formula	space group	case	experiment	functional	remark	result
Ba$_{2}$LaO$_{6}$Ta	R-3	Mn-on-Ta substitution, 1/4 substitution	-	PBEsol+DMFT	-	largest local d moment surviving at long times in the paramagnet 2.128 Bohr magnetons; maximum instantaneous local moment of a d shell 2.580 Bohr magnetons
(10-10)-oriented AlIn$_{2}$La$_{6}$ surface	P-62m	t$_{film}$ = 14.6 Å	-	DFT-LDA	-	density of states N(E) averaged over approximately E$_{F}$ ± 0.2 eV 1.485 states/eV per atom
Br$_{3}$Cs$_{3}$CuFr	Amm2	-	-	HSE	-	computed VBM–CBM gap 2.65 eV
HfZr2S2Te4	Cm	-	-	r2SCAN+D3(BJ)	-	mass density 6.055 g cm⁻³; mean distance to the closest neighbouring atom 2.692 Å; unit-cell parameter a 20.10 Å; cell length b 3.878 Å; cell parameter along the c axis 6.584 Å; ∠(a, c) of the conventional cell 91.14 deg
tetragonal C$_{2}$Y	I4/mmm	-	formation enthalpy -26 kcal/mol (298.15 K)	GGA-PBEsol	-	E$_{f}$ -0.23 eV/atom
AlCoCu	P2$_{1}$/m	-	-	HSE	-	computed VBM–CBM gap 0.00 eV
BrCl$_{5}$HgInTl	P1	-	-	r²SCAN	-	aggregate shear-wave velocity V$_{S}$ 1.030 km/s; Debye temperature from elastic constants 109.5 K
CoS2O6F2	P-3	sheet, 1 layer	-	rVV10	-	electron effective mass 6.64 mₑ
(1 1 0)-oriented CuPdSc$_{2}$ surface	P4/mmm	t$_{film}$ = 9.2 Å	-	r2SCAN+SOC	-	work function φ 3.52 eV
ilmenite-type CdO$_{3}$Sn	-	Te-on-Sn substitution, 1/8 substitution	undoped CdO3Sn (ilmenite, R-3): band gap 3.07 eV	HSE	-	computed widest DOS gap near the Fermi level E$_{F}$ 1.588 eV; computed HOMO-LUMO energy gap ΔE$_{HL}$ 1.588 eV
YB	Cmcm	(100) surface, 7.0 Å film	-	GGA-PBEsol	-	specific surface energy 1.77 J/m^2
Mg$_{8}$SSe$_{5}$Sn$_{2}$Te$_{4}$	Pm	-	-	r²SCAN	-	mean interatomic distance between sulfur and its 6 nearest neighbouring atoms 2.739 Å; mean interatomic distance between selenium and its 6 nearest neighbouring atoms 2.834 Å
AsGe$_{2}$P$_{3}$Zn$_{2}$	C2	-	-	DFT-LDA	-	reciprocal of the direction-averaged inverse hole effective mass 0.173 mₑ
GeW$_{3}$	Pm-3n	-	-	r²SCAN	-	unit-cell parameter a 4.963 Å
Bi$_{2}$BrEuO$_{4}$	P4/mmm	neutral vacancy on the Bi sublattice, 32-atom supercell, referenced to the pure elements	-	HSE	doubtful: it includes the strain energy of another functional's geometry	defect formation enthalpy ΔH$_{f}$ 8.27 eV
(1 0 0)-oriented Al$_{2}$As$_{4}$In$_{3}$Sb surface	Imm2	t$_{film}$ = 8.5 Å	-	HSE	-	specific surface energy 0.56 J/m^2
Cu$_{2}$STe	P4mm	Br-on-S substitution, dopant: Br, 25%	-	rev-vdW-DF2	-	density of states N(E) averaged over approximately E$_{F}$ ± 0.4 eV 0.565 states/eV per atom
(0 1 0)-oriented Ge$_{4}$SnTe$_{5}$ surface	Cm	t$_{film}$ = 4.2 Å	-	GGA-PBEsol	-	VBM depth below vacuum 4.38 eV
(1 1 0)-oriented pyrite-type O$_{2}$Pb surface	-	t$_{film}$ = 3.8 Å	-	r²SCAN	-	VBM depth below vacuum 7.56 eV
Mg3Ru2PtSn3	P-62m	(10-10) surface, 6.5 Å film	-	GGA-PBEsol	-	specific surface energy 1.34 J/m^2
Hf2Sn	I4/mcm	As substituting for Sn, 1 in 8	-	GGA-PBEsol	-	density of states N(E) averaged over approximately E$_{F}$ ± 0.4 eV 0.443 states/eV per atom
(11-20)-oriented Cu$_{2}$Pt surface	P-3m1	t$_{film}$ = 6.7 Å	-	r²SCAN	-	mean distance to the closest neighbouring atom 2.495 Å; vertical distance between the film's topmost and bottommost nuclei 5.229 Å; min. internuclear distance 2.407 Å
(1 0 0)-oriented BFe surface	Cmcm	t$_{film}$ = 8.5 Å	-	GGA-PBEsol	-	density of states N(E) averaged over approximately E$_{F}$ ± 0.2 eV 0.848 states/eV per atom; spin polarisation near the Fermi level -56.32 %; maximum site-projected spin moment 1.846 Bohr magnetons
CdInPSe	R3m	(11-20) surface, 10.5 Å film	-	HSE	-	specific surface energy 0.48 J/m^2
CuNiRhZn	F-43m	-	-	optPBE-vdW	-	density of states N(E) averaged over approximately E$_{F}$ ± 0.4 eV 1.266 states/eV per atom
BaMgAuGa2	Imm2	(100) surface, 4.5 Å film	-	r²SCAN	-	density of states N(E) averaged over approximately E$_{F}$ ± 0.2 eV 0.436 states/eV per atom
Ge$_{2}$NiRuSr	F222	-	-	SOGGA	-	density of states N(E) averaged over approximately E$_{F}$ ± 0.4 eV 0.453 states/eV per atom
ThSi2-type YSi2	I41/amd	Hf substituting for Y, 1 in 10	-	MS1	-	substitution energy 1.46 eV
AlCu$_{2}$Se$_{4}$Tl	I-42m	Ni-on-Cu substitution, 1/8 substitution	-	SOGGA11	doubtful: the moment doesn't fit the electron count, so bands are partly filled on this k-mesh	net μ$_{spin}$ per cell 1.305 Bohr magnetons; maximum site-projected spin moment 0.824 Bohr magnetons
AgAuS$_{2}$	P2$_{1}$/c	Se-on-S substitution (3-fold site), dopant: Se, 12.5%	-	mBJ	doubtful	computed widest DOS gap near the Fermi level E$_{F}$ 0.936 eV
(1 1 0)-oriented Pb$_{5}$S$_{6}$Sn surface	P2/m	t$_{film}$ = 3.6 Å	-	GGA-PBEsol	-	VBM depth below vacuum 4.00 eV
GaSSe	P1	neutral vacancy on the Se sublattice (2-fold site), 36 atoms per supercell	-	r²SCAN	-	computed widest DOS gap near the Fermi level E$_{F}$ 0.925 eV; computed HOMO-LUMO energy gap ΔE$_{HL}$ 0.925 eV